Sr₂Cu(OH)₆ (strontium hexahydroxocuprate(II)) (space group #14) was studied in r2SCAN meta-GGA, where its largest altermagnetic band splitting equals 0.09 eV, its mean altermagnetic spin-splitting energy ⟨ΔE⟩ equals 0.014 eV and its E(lowest non-altermagnetic order) − E(lowest altermagnetic order) equals 0.0 meV per magnetic atom.

CsMgScSe2S (space group Cmcm) was studied in r2SCAN+rVV10, where its mass density equals 3.94 g/cc and its atomization energy per atom equals 4.33 eV per atom.

SrGa2Te4 (space group I-4) was studied in r2SCAN+rVV10, where its E_f equals -0.82 eV per atom.

Cs₂ScIO₆ (space group #225) was studied in r2SCAN+rVV10, where its cell volume per atom equals 14.3 Å3/atom.

FeGaF₆ (space group #148) was studied in r2SCAN+U, where its cell volume per atom equals 12.1 Å3/atom.

Within r2SCAN+rVV10, ilmenite-type TlSbO₃ is found to have a mass density of 7.21 g/cc and an atomization energy per atom of 4.17 eV per atom.

PbBiO₂F (space group #2) was studied in HSE06 hybrid DFT, where its calculated smallest valence-to-conduction band separation at the same k-point equals 3.23 eV.

NiZr₄S₈ (space group #156) (u: 8.7, double counting: fixed, kelvin: 600) was studied in PBEsol+DMFT at 600 K with U = 8.7 eV and a fixed double counting, paramagnetic, where its gap in the paramagnetic DMFT spectral function equals 0.0 eV, its mass renormalisation factor within DMFT equals 2.9, its DMFT Sommerfeld coefficient Cel/T per formula unit equals 5.8 mJ/(mol K²), its largest screened local moment along one axis from paramagnetic DMFT equals 0.7 Bohr magnetons and its largest single-axis instantaneous local moment from dynamical mean-field theory equals 1.05 Bohr magnetons.

Ti₃Ru₃BeGe₂ (space group #189) was studied in r2SCAN meta-GGA, where its E_f equals -0.76 eV per atom.

Within DFT (PBE), LiNiFeF6 (space group Cm) is found to have a mass density of 3.79 g/cc and an atomization energy per atom of 4.21 eV per atom.

Within r2SCAN meta-GGA, cubic perovskite BaNbO₃ (space group #221) is found to have a magnetization M of 0.00 μ_B/atom.

ErMg₂ (space group #194) was studied in DFT (PBE) (remark: 4f levels left out), where its calculated band gap equals 0.00 eV.